amorphous HfO2 with 6.7 OH/nm², HfCl4 adsorbed on a full inhibitor layer of pinacolborane (bound by HBpin + H* → BC6H12O2* + H2; 3.3 per nm²), 1.19 nm² periodic slab model
functional: optB88-vdW//r2SCAN+rVV10
remark: not checked against measurements; one patch of a glass that a learned potential made
molecular E_ads, negative for exothermic adsorption: -0.59 eV